Simulation summary

We ran WC on CdZnS2 (space group P-4m2) (-0.8% biaxial strain in the (110) plane) and found that its calculated smallest direct gap is 1.316 eV.
When ScTi₄In₅ (space group P4/mmm) is calculated with DFT (PBEsol), the volume per atom is 19.0 Å³ per atom.